compound & symmetry & system & functional & result \\
\hline
ordered InP$_{0.5}$As$_{0.5}$ & No. 25 & (001)-plane biaxial strain: +3% & DFT-PBEsol & total energy per atom referenced to zero strain 10.81 meV atom⁻¹; average in-plane normal stress (+ tensile, − compressive) 2.139 GPa \\
hexagonal GeSb4Te7 & P-3m1 & -1% biaxial strain in the (0001) plane & rVV10 & total energy per atom referenced to zero strain 1.409 meV atom⁻¹; average in-plane normal stress (+ tensile, − compressive) -0.690 GPa \\
B1 NaH & - & under uniaxial strain of -2.4% in the [001] direction & PBE+D3(BJ) & total energy per atom referenced to zero strain 1.309 meV atom⁻¹; uniaxial stress σ (positive in tension) -1.327 GPa \\
SiO$_2$ & No. 180 & (10$\bar{1}$0)-plane biaxial strain: +3% & MACE-MPA-0 (machine-learned potential) & total energy per atom referenced to zero strain 16.72 meV atom⁻¹; average in-plane normal stress (+ tensile, − compressive) 6.344 GPa \\
SnGe$_3$Si$_8$ & No. 156 & (0001)-plane biaxial strain: -2.4% & MACE-MPA-0 (machine-learned potential) & total energy per atom referenced to zero strain 13.50 meV atom⁻¹; average in-plane normal stress (+ tensile, − compressive) -4.171 GPa \\
Sc$_2$H$_3$P$_3$O$_9$ & No. 176 & +1.5% equibiaxial strain in (0001), other strain components zero & DFT-PBE & total energy per atom referenced to zero strain 0.677 meV atom⁻¹; average in-plane normal stress (+ tensile, − compressive) 0.529 GPa \\
ordered PbHf$_{0.5}$Ti$_{0.5}$O$_3$ & No. 87 & under uniaxial strain of +3% in the [100] direction & DFT-PBE & total energy per atom referenced to zero strain 6.750 meV atom⁻¹; uniaxial stress σ (positive in tension) 5.587 GPa \\
PdNi$_7$ & No. 47 & (001)-plane biaxial strain: -0.75% & MEAM (force field) & total energy per atom referenced to zero strain 1.277 meV atom⁻¹; average in-plane normal stress (+ tensile, − compressive) -2.375 GPa \\
SnSi$_2$O$_6$ & No. 21 & under uniaxial strain of +2% in the [010] direction & rigid-ion Morse (force field) & total energy per atom referenced to zero strain 1.461 meV atom⁻¹; uniaxial stress σ (positive in tension) 1.422 GPa \\
zinc-blende ZnS & F-43m & -0.8% uniaxial strain along [110] & Stillinger-Weber (force field) & total energy per atom referenced to zero strain 0.258 meV atom⁻¹; uniaxial stress σ (positive in tension) -0.541 GPa \\
HfZr2TiO8 & Pm & -3% biaxial strain in the (001) plane & SevenNet-l3i5+D3(BJ) (machine-learned potential) & total energy per atom referenced to zero strain 2.932 meV atom⁻¹; average in-plane normal stress (+ tensile, − compressive) -0.817 GPa \\
CuInSe$_2$ & No. 115 & (001)-plane biaxial strain: -1% & PET-OMat-S (machine-learned potential) & total energy per atom referenced to zero strain 0.972 meV atom⁻¹; average in-plane normal stress (+ tensile, − compressive) -0.613 GPa \\
cubic RuO$_4$ & - & +2.4% equibiaxial strain in (111), other strain components zero & r2SCAN+D3(BJ) & total energy per atom referenced to zero strain 0.694 meV atom⁻¹; average in-plane normal stress (+ tensile, − compressive) 0.734 GPa \\
CaLa$_2$TiO$_6$ & No. 14 & under uniaxial strain of +1.5% in the [010] direction, other dimensions fixed & DFT-PBEsol & total energy per atom referenced to zero strain 1.862 meV atom⁻¹; uniaxial stress σ (positive in tension) 3.341 GPa \\
layered α-LiAlO$_2$ & - & (0001)-plane biaxial strain: -1.2% & rSCAN & total energy per atom referenced to zero strain 4.276 meV atom⁻¹; average in-plane normal stress (+ tensile, − compressive) -6.790 GPa \\
TaWSi4 & C2/m & +1.5% uniaxial strain along [100] & SevenNet-l3i5 (machine-learned potential) & total energy per atom referenced to zero strain 2.702 meV atom⁻¹; uniaxial stress σ (positive in tension) 3.990 GPa \\